DFT results

According to LAK on r2SCAN geometries, an O atom (bonded to 1 In, 1 Ga and 1 Zn at 1.81 to 2.17 Å) in amorphous InGaZnO4 (cooled at 3 K/ps) (defect-free, quenched sample 4) (remark: such values missed their lab check; a learned potential made the glass) has a ¹⁷O quadrupolar coupling constant C_Q of 5.37 MHz.